First-principles data

| crystal | space group | functional | remark | energy of mixing from Sc4InAl and Sc4InGa in the P-6m2 structure [meV/atom] |
|---|---|---|---|---|
| Sc8In2AlGa | Imm2 | LAK | doubtful: it includes the strain energy of another functional's geometry | -1.680 |